{"formula": "orthorhombic Sb2Se3", "sg": "Pnma", "case": "interstitial Ru", "xc": "DD-RSH-CAM", "remark": "a lower state may be missing; a charge may not be stable; a further charge may be stable; this method missed its lab check", "highest stable charge [e]": 3}